| Formula | Case | Method | Remark | Total energy referenced to the polar state [meV per 5-atom cell] |
|---|---|---|---|---|
| an α-In2Se3-type monolayer of In2Se2Te (Se-In-Te-In-Se from the bottom) | in a form with sixfold metals and the middle anion centred (AbCaB), on its own relaxed lattice | r2SCAN meta-GGA | not checked against measurements | 39.68 |